[HSE06] Ag4Nb5MoO15F5 (P1): calculated bandgap = 2.4 eV
[HSE06] PbGe7O16 (P1), nonmagnetic calculation: calculated bandgap = 4.2 eV
[DD-r2SCANH] MgPS3F (R-3): calculated bandgap = 4.7 eV
[r2SCAN] CsRbTlAlS4 (C2): calculated bandgap = 2.4 eV
[an optimally tuned hybrid with spin-orbit coupling] ordered In1.5Ga0.5O3 (Ia-3): calculated bandgap = 3.3 eV
[HSE06] Cd7(BF4)2S6 (P-4): calculated bandgap = 2.4 eV
[HSE06] BeSi4O9 (C2): calculated bandgap = 7.5 eV
[G0W0 with spin-orbit coupling] NaAlTe2 (R3): calculated bandgap = 3.5 eV